Calculated properties

| Formula | Space group | System | Theory | Work function [eV] |
|---|---|---|---|---|
| tetragonal Sc₂CoAl₈ (113) surface | P4/mmm, #123 | terminated by 2 Al over ScAl | r²SCAN | 4.4 |
| hexagonal CaPt₅ (0001) surface | P6/mmm, #191 | terminated by CaPt₂ over 3 Pt | r²SCAN | 4.6 |